First-principles data

At the SevenNet-l3i5 (machine-learned potential) level, orthorhombic AgGaRu (#47) shows a lowest zone-centre optic mode frequency (negative when imaginary) of 66.80 cm⁻¹. At the B3PW91 level, monoclinic GeMgO8P2 (#12) (+2% uniaxial strain along [001]) shows a calculated minimum direct band gap of 5.908 eV. According to PBEsol on HSE06 bands + spin-orbit coupling, rhombohedral AlTe (#160) (at 3 GPa) has a 300 K electron mobility averaged over x, y and z of 268.8 cm2/V·s, a μn (⊥ c, T = 300 K) of 259.6 cm2/V·s, an electron mobility parallel to c at room temperature of 287.1 cm2/V·s, a direction-averaged hole drift mobility at room temperature of 407.7 cm2/V·s, a hole mobility in the ab plane at room temperature of 207.1 cm2/V·s and a mobility of holes in the c direction at room temperature of 809.0 cm2/V·s. According to rVV10, triclinic Br6PdSe2 (#2) (at 4 GPa) has a calculated energy band gap of 0.63 eV. At the DFT-PBEsol level, cubic CoFeMoPb (#216) (remark: without LO-TO splitting) shows a highest optical phonon frequency at Γ of 193 cm⁻¹. According to r2SCAN+SOC, monoclinic Br3I2In5 (#12) (remark: doubtful: it includes the strain energy of another functional's geometry) has a formation energy per atom of -0.72 eV per atom. At the DFT (LDA) level, tetragonal Br4Cl2Rb2Te (#87) shows a calculated energy band gap of 1.69 eV. At the DFT-r2SCAN level, Al2AsSb (C222) (remark: without LO-TO splitting) shows a highest optical phonon frequency at Γ of 367 cm⁻¹. According to MACE-MPA-0 (machine-learned potential), hexagonal AlB4Ta (#191) has a VRH shear modulus G of 118.2 GPa, a polycrystalline Young's modulus (Hill) of 308.5 GPa, a second-order elastic constant C11 of 566.7 GPa, a second-order elastic constant C12 of 169.8 GPa, a second-order elastic constant C13 of 172.8 GPa and a second-order elastic constant C33 of 304.4 GPa. At the r2SCAN+D3(BJ) level, monoclinic AsS2Sb3Se4 (#8) shows an average volume per atom of 25.5 Å3/atom. According to DFT-r2SCAN, Na2ZnHfSeS3 (Cm) has a lowest zone-centre optic mode frequency (negative when imaginary) of 66.83 cm⁻¹, an average ε∞ of 4.108 and a mean long-wavelength refractive index of 2.027. According to TASK, tetragonal Cs2F5Mo (#123) (remark: not the ground state) has a maximum spin magnetic moment on a single atom of 2.683 μ_B. According to DFT-PBEsol, cubic CuPt6Sb (#225) has a Poisson's ratio (Hill) of 0.378, a polycrystalline longitudinal sound velocity of 4.191 km/s, a S-wave velocity of the polycrystalline material of 1.859 km/s and a θD from the mean sound velocity of 251.9 K. According to DFT-HSE06, trigonal silver fulminate (AgNCO) (R-3) has a calculated energy band gap of 4.30 eV. At the DFT-HSE06 level, monoclinic BiInO3 (#8) shows a mean bond length between the In site and its 5 nearest neighbours of 2.120 angstrom. At the HSE06+D3(BJ) level, Bi2Te3-type In2Te3 (+1.2% uniaxial strain along [0001]) (remark: without LO-TO splitting) shows a highest optical phonon frequency at Γ of 161 cm⁻¹.